1. Pd<sub>5</sub>In<sub>2</sub>Bi (I4/mmm, No. 139): r2SCAN plasma frequency ω<sub>p</sub> 5.38 eV, Fermi velocity v<sub>F</sub> (rms) 7.20 ×10⁵ m/s, ρ<sub>0</sub> × λ 12.7 ×10⁻¹⁶ Ω m², lowest Drude plasma frequency 4.30 eV, ω<sub>p</sub>,max 5.84 eV, product of bulk resistivity and mean free path (ρ<sub>0λ</sub>) along the optimal axis 11.1 ×10⁻¹⁶ Ω m²
2. ZrNi<sub>4</sub>Si<sub>2</sub> (P4<sub>2</sub>/mnm, No. 136): r2SCAN shortest Ni–Si bond length 2.29 Å, shortest Zr–Si bond length 2.75 Å
3. YZn<sub>11</sub>Ga (C2/m, No. 12): r2SCAN mean atomic volume 15.3 Å^3/atom
4. Pb<sub>3</sub>(SeO<sub>3</sub>)<sub>2</sub>I<sub>2</sub> (C2/c, No. 15): r2SCAN shear modulus G 14.2 GPa, Young modulus 35.0 GPa, Poisson coefficient 0.23, ρ<sub>calc</sub> 6.56 g/cm^3, bulk modulus (K) 17.9 GPa, universal anisotropy 1.5; vs experiment: Pb3(SeO3)2I2 (monoclinic): density 6.84 g/cm³ (calculated from X-ray cell)